crystal & symmetry & system & method & volume [Å^3/atom] \\
\hline
NiV₅ & No. 10 & - & r²SCAN & 12.7 \\
Nb2W5 & R-3m & +1% biaxial strain in the (0001) plane & GGA-PBEsol & 16.3 \\